ordered Rb0.5K0.5AgTe [P-3m1] by HSE -> calculated min. direct gap 1.303 eV
In2Ga2SnO8 [C2/m] by HSE -> calculated min. direct gap 3.213 eV
BeZn2Se2Te [P3m1], +0.75% (10-10) biaxial strain by GGA-PBEsol -> calculated min. direct gap 0.616 eV
CsSe3Cl [R3m] by AM05 -> calculated min. direct gap 0.979 eV
Cu2HgSiO4 [Pmn21], uniaxial [010] strain of -2.25%, laterally clamped by HSE -> calculated min. direct gap 0.248 eV
monoclinic GaTe [C2/m] by rev-vdW-DF2 -> calculated min. direct gap 0.643 eV; vs experiment: band gap = 1.8 eV (layered, 0 K)
ordered W0.75Mo0.25O3 [I4mm], +2% biaxial (110) strain at constant perpendicular cell length by GW (G0W0 from r2SCAN) -> calculated min. direct gap 1.089 eV
SrLa2Te2F4 [I4/mmm], +1% uniaxial strain along [001] by HSE12s -> calculated min. direct gap 1.314 eV